crystal; system; theory; remark; result
chlorinated m-HfO2(-111), Cl areal density 9.2 × 10¹⁴ cm⁻²; ligand transfer Cl* + Hhfac → hfac* + HCl, which hands hfac to a top Hf atom (originally bonded to 4 O and 3 Cl), lateral cell area of 1.31 nm²; r²SCAN+rVV10; "this method missed its lab check on barriers; a lower path may exist; includes the strain of a crowded layer; the saddle may be that of another motion"; "activation energy E_a, referenced to the adsorbed state 1.37 eV; transition state energy with respect to the separated reactants 0.82 eV; overall barrier height with desorption, max(E_j − E_i) for state j after state i 1.37 eV"
otherwise clean Si(001)-2×1 with an in-plane strain of +3.0%; "reaction BH2* → BH* + H* (decomposition of an adsorbed fragment; the group's H moves to a surface Si atom that is three or more bonds from its site, and its B atom bonds to a surface Si atom that is two bonds from its site) at the two atoms of one dimer (Si-BH2 and Si-H), 2.51 nm² slab cell"; HSE06-D3(BJ)//r²SCAN+rVV10; "r2SCAN+rVV10 missed its lab check on barriers; a bare dimer is flat rather than buckled in some state; a spin crossing wasn't calculated; on this stretched face a flat dimer may be lower; the surface rearranged as it relaxed"; activation energy 2.12 eV
uncovered Mo(110) surface; "reaction Et* → CH2=CH2* + H* (ligand's decomposition on a metal; following C2H6 → Et* + H), 1.12 nm² slab cell"; RPBE//r²SCAN+rVV10; -; "activation energy 0.33 eV; ΔE‡_rev 0.32 eV"
amorphous Al2O3 with 7.2 OH/nm²; reaction O-H* + SiH3Cl → O-SiH3* + HCl, lateral cell area: 1.11 nm²; ωB97M-V//r²SCAN+rVV10; "r2SCAN+rVV10 missed its lab check on barriers; a higher saddle may lie on the way; includes a surface proton's move; one patch of a glass that a learned potential made; other bonds change too; the saddle may be that of another motion; the slab has a lower form"; activation energy E_a referenced to the adsorbed state 0.64 eV
SiO2(101) surface (α-cristobalite) bearing 4.9 OH/nm² as single silanols; "reaction O-MoCl4* + GeH4 → O-MoHCl3* + GeH3Cl (ligand swap with a co-reactant; following O-H* + MoCl5 → O-MoCl4* + HCl; the grafted Mo is bonded to one O of the surface), 1.63 nm² slab cell"; r²SCAN+rVV10; not checked against measurements; "E_a (relative to the adsorbed state) 0.75 eV; E_TS relative to separated reactants 0.58 eV; activation energy of the reverse reaction starting from the adsorbed products 0.80 eV; overall kinetic barrier for reaction and desorption (largest cumulative climb between any state and a later one) 0.75 eV"
amorphous Ta2O5 with 4.7 OH/nm²; reaction Ru(C6H6)(chd) → Ru(C6H6)* + chd (Ru(C6H6)(chd) = (benzene)(1,3-cyclohexadiene)ruthenium), lateral cell area: 1.27 nm²; HSE06-D3(BJ)//r²SCAN+rVV10; "r2SCAN+rVV10 missed its lab check on barriers; a lower path may exist; one patch of a glass that a learned potential made; the saddle may be that of another motion; the slab has a lower form"; "activation energy E_a referenced to the adsorbed state 2.46 eV; E_TS relative to the separated reactants 0.97 eV"
stepped (0001) surface of 4H-SiC (bilayer step height), all other surface sites capped by H; "reaction N2(g) → N2* (addition to dangling bonds; one N atom bonds to each site) at two neighbouring atoms of a step's edge (bare C and bare C), 2.62 nm² slab cell"; RPBE//r²SCAN+rVV10; "r2SCAN+rVV10 missed its lab check on barriers; a spin crossing wasn't calculated; its electronic state is in doubt"; "E_a (relative to the adsorbed state) 1.29 eV; E_TS relative to separated reactants 1.35 eV; reverse activation energy from an intermediate 0.77 eV; maximum uphill energy along the reaction pathway, from any state to any later one 1.35 eV"
defective α-AlF3(01-12) surface with one AlF3 added as an ad-unit; ligand transfer F* + TiCl4 → Cl* + TiFCl3, which hands Cl to the added Al atom (originally bonded to 5 F), lateral cell area of 1.92 nm²; HSE06-D3(BJ)//r²SCAN+rVV10; "r2SCAN+rVV10 missed its lab check on barriers; a higher saddle may lie on the way; a lower path may exist; the barrier may be largely the molecule's release from another site"; "activation energy E_a, referenced to the adsorbed state 1.70 eV; transition state energy with respect to the separated reactants 0.15 eV; E_a,rev (from the adsorbed products) 1.79 eV; overall barrier height with desorption, max(E_j − E_i) for state j after state i 1.72 eV"
bare Cu(111); reaction Hf(NEtMe)4 → Hf(NEtMe)3* + NEtMe* (Hf(NEtMe)4 = tetrakis(ethylmethylamido)hafnium), 1.48 nm² cell; RPBE//r²SCAN+rVV10; r2SCAN+rVV10 missed its lab check on barriers; "activation energy E_a referenced to the adsorbed state 0.73 eV; E_TS relative to the separated reactants 2.34 eV"
amorphous Si3N4 with 4.3 × 10¹⁴ F/cm² and 4.3 × 10¹⁴ NH/cm²; reaction F* + BuSH → SBu* + HF (BuSH = butanethiol), lateral cell area: 1.16 nm²; rev-vdW-DF2//r²SCAN+rVV10; "r2SCAN+rVV10 missed its lab check on barriers; its edge-sharing tetrahedra may be unusually reactive; one patch of a glass that a learned potential made; the slab has a lower form"; "activation energy E_a referenced to the adsorbed state 1.68 eV; E_TS relative to the separated reactants 1.03 eV"
otherwise Cl-covered Si(001)-2×1; reaction H* + H* → H2(g) (recombinative desorption) at the two atoms of one dimer (Si-H and Ge-H), 2.36 nm² cell; ωB97M-V//r²SCAN+rVV10; "r2SCAN+rVV10 missed its lab check on barriers; a higher saddle may lie on the way; other bonds change too; the surface rearranged as it relaxed"; "activation energy 2.50 eV; activation energy of the reverse reaction starting from the adsorbed products 0.64 eV"
vitreous Si2N2O; reaction Si-N + H2O → Si-OH + H-N of one molecule with one Si-N bond, bond selected as typical, Si–N distance 1.75 Å, first shell of 4 N for the attacked Si and 3 Si for the leaving N, Si–N–Si angles involving the bond 90°, 151°; PBE0-D3(BJ) on r²SCAN+rVV10 geometries; "barely checked against measurements; a learned potential made the glass; other bonds change too; probably about 0.2 eV too low, to judge by coupled cluster on molecules; includes the molecule's move from another atom, where it may react more easily"; barrier height from the molecule's lowest-energy configuration adjacent to the bond 2.25 eV
vitreous HfSiO4; reaction Hf-O + NH3 → Hf-NH2 + H-O of one molecule with one Hf-O bond, at one Hf–O–Hf bridge of 107° chosen for a low-energy transition state and product, scissile bond 1.97 Å, 6 O around the attacked Hf, 2 Hf around the leaving O; r²SCAN+rVV10; "barely checked against measurements; a learned potential made the glass; other bonds change too; probably about 0.2 eV too low, to judge by coupled cluster on molecules; the search is unsure in glasses with a metal; includes the molecule's move from another atom, where it may react more easily; the attacked bond doesn't fully break"; barrier height from the molecule's lowest-energy configuration adjacent to the bond 1.79 eV
hydroxylated monoclinic ZrO2(-111), with 4.5 bridging OH per nm²; "reaction O-Zr(C5H5)(NMe2)2* → O-Zr(C5H5)(NMeCH2)* + HNMe2 (hydrogen transfer between ligands; following O-H* + ZrCp(NMe2)3 → O-Zr(C5H5)(NMe2)2* + HNMe2; the grafted Zr is bonded to two O of the surface), 1.33 nm² cell"; HSE06-D3(BJ)//r²SCAN+rVV10; not checked against measurements; "activation energy 2.12 eV; activation energy of the reverse reaction starting from the adsorbed products 0.36 eV; overall kinetic barrier for reaction and desorption (largest cumulative climb between any state and a later one) 2.32 eV"
GaP(001)-2×2:H; "reaction Al(CH3)3(g) + H* → Al(CH3)2* + CH4(g) (exchange with a surface group; the molecule's C atom bonds to the surface group's H atom, and the rest of the molecule stays on the surface) at a surface P atom, one H per dimer, 1.18 nm² cell"; HSE06-D3(BJ)//r²SCAN+rVV10; not checked against measurements; "E_a (relative to the adsorbed state) 0.88 eV; E_TS relative to separated reactants -0.35 eV; activation energy of the reverse reaction starting from the adsorbed products 0.96 eV"
pristine (100) surface of TiN; "reaction Hhfac → hfac* + H* (by O-H scission, with the H going to the surface's N; Hhfac = hexafluoroacetylacetone (enol)), lateral cell area: 1.16 nm²"; optB88-vdW//r²SCAN+rVV10; r2SCAN+rVV10 missed its lab check on barriers; "activation energy E_a referenced to the adsorbed state 0.76 eV; E_TS relative to the separated reactants -2.27 eV"
borophosphosilicate glass with three B and two P to 14 Si (modelled as Si28B6P4O75); reaction Si-O + H2O → Si-OH + H-O of one molecule with one Si-O bond, at one 1.61 Å bond picked as typical, with the attacked Si bonded to 4 O, and the leaving O to 2 Si at an angle of 144° to the bond; PBE0-D3(BJ) on r²SCAN+rVV10 geometries; "barely checked against measurements; the glass is a bond-switching model; other bonds change too; probably about 0.2 eV too low, to judge by coupled cluster on molecules; includes the molecule's move from another atom, where it may react more easily"; barrier height from the molecule's lowest-energy configuration adjacent to the bond 2.19 eV
fluorinated wurtzite ZnO(10-10) with 11.9 F/nm²; ligand transfer F* + GaCl3 → Cl* + GaFCl2, which hands Cl to a top Zn atom (originally bonded to 4 F and 1 O), lateral cell area of 1.34 nm²; ωB97M-V//r²SCAN+rVV10; "r2SCAN+rVV10 missed its lab check on barriers; a higher saddle may lie on the way; a lower path may exist; a surface atom is also pulled from its site; the barrier may be largely the molecule's release from another site; the surface is metastable, as it has a lower form"; "activation energy E_a, referenced to the adsorbed state 0.80 eV; transition state energy with respect to the separated reactants -0.44 eV; E_a,rev (from the adsorbed products) 0.93 eV"
otherwise clean Si(001)-2×1 with one Sb atom at the nearest like top-layer site not bonded to the site; reaction H* + H* → H2(g) (recombinative desorption) at neighbouring atoms of two dimers in one row (Si-H and Si-H), 2.36 nm² slab cell; rev-vdW-DF2//r²SCAN+rVV10; "r2SCAN+rVV10 missed its lab check on barriers; a bare dimer is flat rather than buckled in some state"; "activation energy 2.04 eV; activation energy of the reverse reaction starting from the adsorbed products 0.05 eV"
MgCl2(10-14); ligand transfer Cl* + Hacac → acac* + HCl, which hands acac to a top Mg atom (originally bonded to 5 Cl), lateral cell area of 1.56 nm²; rev-vdW-DF2//r²SCAN+rVV10; "r2SCAN+rVV10 missed its lab check on barriers; a higher saddle may lie on the way; a lower path may exist; the saddle may be that of another motion"; "activation energy E_a, referenced to the adsorbed state 1.47 eV; transition state energy with respect to the separated reactants 0.33 eV; E_a,rev (from the adsorbed products) 0.12 eV"
W(110), with half a layer of O in threefold hollows (2×1); "etch step *W + *OH + HF(g) → *W-F + H2O(g) (HF turning OH into H2O; once the site has reacted with 1 HF), 1.13 nm² cell"; rev-vdW-DF2//r²SCAN+rVV10; not checked against measurements; "activation energy E_a, referenced to the adsorbed state 0.44 eV; transition state energy with respect to the separated reactants -0.12 eV; E_a,rev (from the adsorbed products) 0.49 eV"
uncovered Pt(111) surface; reaction RuCp2 → C10H9Ru* + H* (dissociative adsorption), 1.07 nm² slab cell; rev-vdW-DF2//r²SCAN+rVV10; "r2SCAN+rVV10 missed its lab check on barriers; a barrierless path may exist; a higher saddle may lie on the way; a lower path may exist; its electronic state is in doubt; the saddle covers only a later part of the step"; "energy barrier measured from the start of the path 0.72 eV; E_TS relative to separated reactants -0.67 eV; ΔE‡_rev 0.38 eV; maximum uphill energy along the reaction pathway, from any state to any later one 0.72 eV"